[WC] Laves phase CsBi2 (Fd-3m, No. 227), neutral Cs-site vacancy, 24-atom host supercell, Cs-rich regime (remark: doubtful: it includes the strain energy of another functional's geometry): formation energy = 2.6 eV
[r2SCAN meta-GGA] Sn3SeTe2 (P-3m1, No. 164), neutral Te interstitial, 24-atom supercell, referenced to the pure elements: formation energy = 2.5 eV
[DFT-LDA] ZrSnS4 (Pc, No. 7), neutral S antisite on the Sn site, 24-atom supercell, referenced to the pure elements (remark: doubtful: it includes the strain energy of another functional's geometry): formation energy = 1.8 eV
[WC] ordered Ga0.75Al0.25N (P-43m, No. 215), neutral Al-site vacancy, 32-atom supercell, referenced to the pure elements (remark: doubtful: it includes the strain energy of another functional's geometry): formation energy = 9.4 eV
[MACE-MPA-0 (machine-learned potential)] ordered Sn0.125Ge0.875 (P-43m, No. 215), neutral Sn-site vacancy, 32-atom host supercell, Ge-rich regime: formation energy = 1.8 eV
[DFT (PBE)] NbCoSn (I-4m2, No. 119), neutral O interstitial, (001) biaxial strain ε = -1.5%, 24-atom cell, relative to the pure elements (remark: doubtful: it includes the strain energy of another functional's geometry): formation energy = 0.2 eV
[PBE+D3(BJ)] Cd4Hg2S3Se3 (P3m1, No. 156), neutral Li interstitial, 36-atom supercell, referenced to the pure elements (remark: doubtful: it includes the strain energy of another functional's geometry): formation energy = -1.1 eV
[DFT (PBE)] tetragonal thallium indium diselenide (I4/mcm, No. 140), neutral Se-site vacancy, 32-atom supercell, referenced to the pure elements: formation energy = 2.0 eV
[rev-vdW-DF2] Nb2WMoS8 (Pmm2, No. 25), neutral Nb-site vacancy (site 2 of 2), 24-atom supercell, referenced to the pure elements: formation energy = 5.6 eV
[DFT (PBEsol)] ordered Si0.5Ge0.5 (Pmma, No. 51), neutral Cu interstitial, 32-atom host supercell, Si-rich regime: formation energy = 1.6 eV
[optB86b-vdW] hafnium oxide (HfO2) (P42/nmc, No. 137), neutral O-site vacancy, 24-atom host supercell, Hf-rich regime (remark: doubtful: it includes the strain energy of another functional's geometry): formation energy = 0.9 eV
[SevenNet-0 (machine-learned potential)] In2Ga4AsSb5 (Pm, No. 6), neutral Sb-site vacancy (site 2 of 5), 24-atom supercell, referenced to the pure elements: formation energy = 1.8 eV
[DFT (PBEsol)] C15 ScAl2 (Fd-3m, No. 227), neutral Al antisite on the Sc site, 24-atom host supercell, Sc-rich regime: formation energy = 2.5 eV
[SevenNet-l3i5 (machine-learned potential)] B2 MgAu (Pm-3m), neutral Au vacancy, 32-atom cell, Mg-rich: formation energy = -0.3 eV
[AM05] ordered Ge0.125Si0.875 (Pm, No. 6), neutral Si-site vacancy (site 5 of 7), 32-atom host supercell, Ge-rich regime (remark: doubtful: it includes the strain energy of another functional's geometry): formation energy = 3.6 eV
[DFT (PBEsol)] Ag2Li4BiSb (P4/nmm, No. 129), neutral Ag-site vacancy (next to 8 Li and 4 Sb), 32-atom supercell, referenced to the pure elements: formation energy = 0.2 eV
[MACE-MPA-0 (machine-learned potential)] NbWSe4 (P-6m2), neutral H interstitial, 24-atom cell, from the pure elements (remark: doubtful: it includes the strain energy of another functional's geometry): formation energy = -0.4 eV
[WC] Al2CS (R-3m, No. 166), neutral S antisite on the Al site, 28-atom supercell, referenced to the pure elements (remark: doubtful: it includes the strain energy of another functional's geometry): formation energy = 3.4 eV
[DFT (PBEsol)] ordered Si0.5Ge0.25Sn0.25 (P-6m2, No. 187), neutral Sn-site vacancy, 32-atom supercell, referenced to the pure elements: formation energy = 1.5 eV
[MEAM (force field)] 9R lithium, neutral monovacancy (site 1 of 2), 48-atom supercell, referenced to the pure elements: formation energy = 0.5 eV
[r2SCAN meta-GGA] ordered AlTe0.5Se0.5 (R3m, No. 160), neutral Al-site vacancy (next to 1 Al and 3 Te), 28-atom supercell, referenced to the pure elements (remark: doubtful: it includes the strain energy of another functional's geometry): formation energy = 2.2 eV
[SevenNet-0+D3(BJ) (machine-learned potential)] GaAlO3 (R3c, No. 161), neutral Ga antisite on the Al site, 40-atom supercell, referenced to the pure elements: formation energy = 3.1 eV
[MACE-MPA-0 (machine-learned potential)] CuTaO3 (Cmcm, No. 63), neutral O-site vacancy (3-fold site), 30-atom supercell, referenced to the pure elements: formation energy = 4.2 eV
[r2SCAN meta-GGA] TiMoS2Se2 (P3m1), neutral Mo interstitial, 24-atom cell, from the pure elements (remark: doubtful: it includes the strain energy of another functional's geometry): formation energy = 0.2 eV